Simulation summary

crystal, symmetry, system, method, remark, result
MoW, Cmmm, +2.4% biaxial strain in the (100) plane, DFT-LDA, -, volume per atom 15.7 Å^3/atom
Sn2PbCaO6, Pmm2, -, DFT (PBE), doubtful, cell parameter along the c axis 4.175 Å
ZnMg5O6, P31m, +1.5% shear strain between [11-20] and [0001], DFT (PBEsol), -, electron band mass 0.31 mₑ
LiAgH2, R-3m, -, DFT (PBE), -, directionally averaged hole effective mass (harmonic mean) 0.040 mₑ